monoclinic MgCdZnO$_{3}$ (space group #8)
functional: r²SCAN
mean interatomic distance between zinc and its 4 nearest neighbouring atoms: 1.990 angstrom

Hf2ZrNb2S10 (space group Cm), sheet, 1 layer
functional: PBE+D3(BJ)
remark: doubtful
electronic density of states near the Fermi level (within about 0.2 eV): 0.340 states/eV per atom